First-principles data

With LDA (VWN), we obtain for cadmium oxide (Cmc2_1) (ε_biaxial = +1%, strain plane (11-20)) a calculated HOMO-LUMO gap of 0.000 eV.
With PBE+D3, we obtain for substitutional Te on the Se site (next to 3 Cd and 1 Zn) in CdZnSe2 (P3m1) (1 in every 18 substituted) (remark: doubtful: it includes the strain energy of another functional's geometry) a substitution energy E_sub of 0.80 eV.
With DFT-LDA, we obtain for an atomically thin sheet of AgP2BiSe6 (R-3) (1L) (remark: doubtful) an ionisation energy of 5.87 eV.
With PW91, we obtain for substitutional Pb on the Ta site (site 3 of 3) in TiTa3NbC5 (R3m) (Pb doping level: 16.7%) a density of states within about 0.4 eV of the Fermi energy of 0.274 states/eV per atom.
With RPBE, we obtain for a (0001) slab of quartz (silica) (P3_221) (5.4 Å thick film) an E_vac − E_CBM of 4.20 eV. In experiments on SiO2 (amorphous), the electron affinity is 0.9 eV (300 K, approximate).
With SevenNet-l3i5 (machine-learned potential), we obtain for the HZO(010) surface (P2_1/m) (7.2 Å thick film) a surface energy γ of 0.89 J/m2.
Calculations on the silver bismuth sulfide(11-20) surface (R-3m) (6.0 Å thick film) with DFT (PBE) (remark: doubtful: it includes the strain energy of another functional's geometry) yield a surface energy γ of 0.52 J/m2.
Calculations on a neutral missing Ge atom in GeSiO4 (Cmmm) (24-atom cell, chemical potentials of the pure elements) with PET-OMat-S (machine-learned potential) yield a formation energy of 10.25 eV.
Calculations on cubic BAs (F-43m) with DFT (PBE) yield a static relative permittivity of 10.0.
Calculations on substitutional Zn on the Li site in NaLiAl2O4 (Pc) (1 in every 4 substituted) with PET-MAD-S 1.6 (machine-learned potential) yield a substitution energy E_sub of 3.38 eV.
Calculations on the Pb4SnSe5(010) surface (R-3m) (8.6 Å thick film) with DFT (PBEsol) yield an avg. NN distance r_NN of 2.826 Å, a distance between the top and bottom atomic planes of the slab of 6.347 Å and a shortest interatomic distance of 2.749 Å.
Calculations on the (010) surface of Hf3CN2 (Immm) (6.9 Å film) with DFT (PBE) yield a density of states within about 0.2 eV of the Fermi energy of 0.252 states/eV per atom.